First-principles data

DD-RSH-CAM predicts that Pd substituting for Si in β-Si3N4 (space group P6_3/m) (remark: a charge may not be stable; the carriers may be the host's own) has a maximum stable charge state, q_max of 2 e.
ωB97M-V/SMD//B3LYP-D4 predicts that the aqueous cleavage of the Si-O bond of Si(OPO(OH)2)(OSiH3)2-OSiH3 (a cluster model of SiO2) by HF (3 further explicit waters, etchant at 1 mol/L, associative path) (remark: this method missed its lab check; the change with temperature is unreliable) has a ΔG‡ at 80 °C (maximum rise in G from the reactants or any prior minimum) of 43.6 kJ mol⁻¹ and a per-bond log10 TST rate (rate in s⁻¹) for 1 M etchant at T = 80 °C of 6.4.
scalar-relativistic PBE0 gives an isolated pair of neutral Sr and Re atoms (lowest electronic state found, spin-unrestricted) (remark: unlike r2SCAN's) a N↑ − N↓ at 1.8 Å separation of 3.
DFT-HSE06 gives S-site substitutional OH in a single layer of GaS in vacuum (remark: such sites, shapes and spins missed their lab check) a net spin polarization N_↑ − N_↓ in the +1 charge state of 0.0 Bohr magnetons, a net spin polarization N_↑ − N_↓ in the 0 charge state of 1 Bohr magnetons and a net spin polarization N_↑ − N_↓ in the -1 charge state of 0.0 Bohr magnetons.
DFT-PBEsol gives the band of the O-C stretch of CH3 bonded to O (mixed with the skeletal bend at Si bonded to C, two O and Si; 3 modes per cell) at the reacting site after the step Si-H* + Si(nPr)(OMe)3 → Si-Si(nPr)(OMe)2* + MeOH on H–Si(100)(2×1) with one Si–H bond per dimer atom (in-plane cell area of 1.2 nm²) (remark: the product may have lower forms) an intensity-weighted mean harmonic frequency of 1077 cm^-1.
r²SCAN-D4//ωB97X-D3(BJ) gives the loss of Br⁻ from CFBrI on gas-phase electron attachment to leave neutral CFI (remark: not checked against measurements) a thermochemical threshold at 0 K of -1.04 eV.
optB88-vdW//rev-vdW-DF2 predicts that the reaction MoCpN* → MoN* + (Cp)* on Mo(110) (remark: the same calculation in rev-vdW-DF2 missed its lab check) has an activation energy from the adsorbed reactant of 0.86 eV.
rev-vdW-DF2 gives Sn in place of one Co atom 3.8 Å below the Si-terminated CoSi2(111) surface (remark: this method missed its lab check on pure metals; the thin clean slab is slightly more stable with its upper planes slid; metastable, as a structure with a displaced host atom lies lower) a substitution energy (Sn taken from solid α-Sn, Co returned to ferromagnetic solid Co) of 3.82 eV.
RPBE//rev-vdW-DF2 gives CH2CCHCC(ads) on RhAl(110) with Al/Rh termination (remark: the same calculation in rev-vdW-DF2 missed its lab check) a formation energy with CH4(g) and H2(g) as reference states of 8.69 eV.
PBEsol on r²SCAN geometries predicts that Hf on Ru's site at the top of the slip by [001] on (110) in RuAl (space group Pm-3m) (remark: not checked against measurements; the reference site may not be converged; the straight path's top, though a path that relaxes sideways is lower) has a segregation energy at the site closest to the fault plane (negative = bound) of -0.502 eV.
TASK on r²SCAN+rVV10 geometries gives a shorted capacitor of tetragonal (P4mm) BaTiO3 (001) between Ir(001) electrodes (16 cation planes thick, ending in TiO2 below and BaO above, fcc Ir strained to fit the film, abrupt single-domain model) (remark: not checked against measurements; carriers spilled into the film in r2SCAN+rVV10, so barriers and fields reflect a pinned band edge, not the interface) an interface-averaged electron Schottky barrier in the up-polarized state minus that in the down-polarized state of 1.01 eV.
r²SCAN+rVV10 gives Pca2₁ ZrO2 with 3.12% Ca on cation sites, compensated by vacancies on 1.56% of O sites ((111) growth plane, +1% biaxial strain, disorder represented by a single quasi-random Zr31CaO63 supercell) a Q_Bader(Ca), mean of 1.58 e, a Q_Bader(Zr), mean of 2.69 e and a Q_Bader(O), mean of -1.35 e.
LAK + Boltzmann transport with a constant relaxation time gives LuRh3B2 (space group P6/mmm) (relaxed using the r2SCAN functional) (remark: the same calculation in r2SCAN missed its lab check on Hall coefficients for a constant mean free path; may not be converged; so anisotropic that a polycrystal's value can lie far from the mean) an ordinary Hall coefficient R_0 at 295 K in a weak field parallel to a (negative for electron-like carriers) of 2.06 ×10⁻¹⁰ m³/C, a weak-field ordinary Hall constant at 295 K for a c-axis field (positive if hole-like) of 1.58 ×10⁻¹⁰ m³/C and a direction-averaged initial slope dρ_H/dB of the ordinary Hall resistivity at 295 K (negative if electron-like) of 1.90 ×10⁻¹⁰ m³/C.
HSE06 on r²SCAN geometries predicts that an O atom (bonded to 1 In, 2 Ga and 1 Zn at 1.97 to 2.20 Å) in amorphous InGaZnO4 (defect-free, quenched sample 3) (remark: such values missed their lab check; a learned potential made the glass) has a ¹⁷O QCC (C_Q) of 2.03 MHz.
scalar-relativistic r²SCAN predicts that the isolated neutral S–Os diatomic system (lowest electronic state identified) has an energy of the next electron configuration found above the lowest at 0.35 Å separation of 0.49 eV, an energy of the next electron configuration found above the lowest at 0.6 Å separation of 0.16 eV, an energy of the next electron configuration found above the lowest at 0.7 Å separation of 0.05 eV, an energy of the next electron configuration found above the lowest at 1 Å separation of 0.03 eV, an energy of the next electron configuration found above the lowest at 1.1 Å separation of 0.16 eV and an energy of the next electron configuration found above the lowest at 1.4 Å separation of 0.85 eV.
PBE0-D3(BJ) on r²SCAN+rVV10 geometries predicts that one CO2 molecule in a-SiOCN containing 11 at.% H (Si40O40N18C10H14 cell) (energetically preferred site in one glass model, centered 2.85 Å from the nearest atom of the unperturbed network, closest approach O–H at 2.18 Å) (remark: not checked against measurements; the glass is a bond-switching model; for the intact gas, which may also react with the glass) has an energy of solution from the gas phase (negative if energetically favourable) of -0.49 eV.
DFT-r2SCAN gives an In atom (neighbours O at 2.04, 2.08, 2.16 and 2.51 Å; nearest metal In at 3.10 Å; 1.86 Å from the defect) with the most spin in its sphere at an O vacancy (charge +1; the missing O was bonded to 3 In and 1 Ga; nearest metals In at 1.9 Å, In at 2.1 Å, Ga at 2.2 Å, In at 2.7 Å and Ga at 3.3 Å) in amorphous In-Ga oxide (In:Ga = 2:1) (remark: a learned potential made the glass; this form is never the stable one in HSE06) a s-projected atomic spin population (PAW sphere) of 0.111 electrons, an atomic p spin population (PAW sphere) of 0.083 electrons and a d spin density integrated over the atom's PAW sphere of 0.006 electrons.
r²SCAN+rVV10 predicts that K adatom on free-standing single-layer hexagonal BN with a four-atom vacancy (one N plus its three nearest neighbours) and 6 O-substituted rim atoms (as adsorbed) has a QTAIM charge of K of 0.60 e, a Hirshfeld magnetic moment of K of 0.39 Bohr magnetons, a total spin magnetic moment of 1 Bohr magnetons, a minimum K–O distance of 2.76 angstrom and a minimum K–B distance of 3.15 angstrom.
TASK on r²SCAN geometries predicts that In2O3 (Ia-3) with W on 3.12% of the In sites (9.5×10²⁰ cm⁻³) (periodic array of neutral dopants, site beside 6 O, at the undoped r2SCAN lattice, site symmetry 2, no spin-orbit coupling) (remark: not checked against measurements; another form is close in energy, and other methods may prefer it) has a dopant-induced VB edge shift (host-core reference) of -0.058 eV, a band-unfolding weight of the VBM state of 93 %, a W share of the VB edge of 0.0 %, a valence band edge spin splitting (minority minus majority) of 0.005 eV, a change in CBM energy due to doping, with the host atom cores as reference of -0.030 eV and a fraction of spectral weight preserved at the conduction band edge of 95 %.
DFT-r2SCAN gives molecular H2 trapped interstitially in an amorphous In/Ga/Zn oxide, In:Ga:Zn = 1:1:2 (Fermi level at the bottom of the conduction band, with H2 gas as the reference state) (remark: a learned potential made the glass; not checked against measurements) a σ(E_form) over void-adjacent sites (intact H2, q = 0) of 0.15 eV.
CCSD(T)//ωB97X-D3(BJ) predicts that the bimolecular gas-phase abstraction step H + NbF5 → NbF4 + HF (remark: the same calculation in ωB97M-V missed its lab check on transition metals' reaction enthalpies) has a Δ_rH(298 K) of -51.4 kJ mol⁻¹.
DFT-r2SCAN predicts that the Σ99 (7 7 10)[1-10] symmetric tilt grain boundary in bcc W has a nearest-neighbor W-W distance (shortest) of 2.46 angstrom.
B3LYP-D4/C-PCM with no outer waters predicts that [SiF3(OH)(H2O)] in water (singlet trigonal-bipyramidal complex) has a highest harmonic vibrational frequency of 3816 cm^-1.
r²SCAN+rVV10 + spin-orbit coupling gives O on S's site in free-standing monolayer SnS (puckered) (remark: one charge is never the lowest in HSE06 (negative U); an unsure charge correction; such values missed their lab check) an ε(2+/+) − E_v of -0.05 eV, an E_c − ε(2+/+) of 1.83 eV and a (+2/+1) transition level referenced to vacuum of -5.01 eV.